{"formula": "BBaFO3Zn", "sg": "P-6", "xc": "DFT (r2SCAN)", "remark": "signs depend on the cell's orientation", "ionic contribution to the Pockels coefficient r11 [pm/V]": -0.84, "ionic contribution to the Pockels coefficient r22 [pm/V]": -0.66}
{"formula": "Cu2In2S5Zn", "sg": "Cm", "case": "300 K", "xc": "DFT (r2SCAN)", "median mean free path (MFP) of heat-conducting phonons [nm]": 190, "median speed of heat-carrying phonons [km/s]": 2.5, "median relaxation time of heat-carrying phonons [ps]": 74}
{"formula": "O9P2Te2", "sg": "Cc", "case": "300 K", "xc": "DFT (r2SCAN)", "lattice thermal conductivity along the a axis within a single 100 nm grain [W/m·K]": 2.4, "lattice contribution to the thermal conductivity along b within one grain of size 100 nm [W/m·K]": 1.5, "c-axis lattice thermal conductivity of a single 100 nm grain [W/m·K]": 1.6}
{"formula": "FeGa", "sg": "R-3m", "case": "at 600 K", "xc": "DFT (r2SCAN)", "median mean free path (MFP) of heat-conducting phonons [nm]": 14, "median speed of heat-carrying phonons [km/s]": 2.6, "median relaxation time of heat-carrying phonons [ps]": 3.6}
{"formula": "AuGaMg2Se4", "sg": "I-42m", "case": "hole-type charge carriers", "xc": "HSE06+SOC", "Seebeck coefficient (1e+18 cm⁻³ doping, 600 K) [μV K⁻¹]": 765, "Seebeck coefficient (1e+19 cm⁻³ doping, 600 K) [μV K⁻¹]": 567, "Seebeck coefficient (1e+20 cm⁻³ doping, 600 K) [μV K⁻¹]": 371, "Seebeck coefficient (1e+21 cm⁻³ doping, 600 K) [μV K⁻¹]": 185}
{"formula": "MgAlF5·2H2O", "sg": "Imma", "xc": "DFT (r2SCAN)", "highest phonon frequency ω_max [cm-1]": 3716, "zone-center wavenumber νLO of the highest longitudinal mode [cm-1]": 3716, "average phonon frequency ⟨ω⟩ [cm-1]": 768, "Debye temp. (from avg. phonon frequency) [K]": 1473, "largest phonon DOS gap [cm-1]": 1890, "zero-point vibrational energy (ZPVE) [meV per atom]": 142.8}
{"formula": "chalcopyrite zinc germanium diphosphide", "xc": "DFT (r2SCAN)", "highest phonon frequency ω_max [cm-1]": 401, "zone-center wavenumber νLO of the highest longitudinal mode [cm-1]": 401, "average phonon frequency ⟨ω⟩ [cm-1]": 246, "Debye temp. (from avg. phonon frequency) [K]": 471, "largest phonon DOS gap [cm-1]": 62, "zero-point vibrational energy (ZPVE) [meV per atom]": 45.7, "observed": "Debye temperature 428 K (chalcopyrite, calorimetric, 0 K value, low-temperature specific heat)"}
{"formula": "KNdS2", "sg": "R-3m", "xc": "r2SCAN+rVV10", "average on-site IFC (K) [N/m]": 39, "average on-site IFC (Nd) [N/m]": 131, "average on-site IFC (S) [N/m]": 89}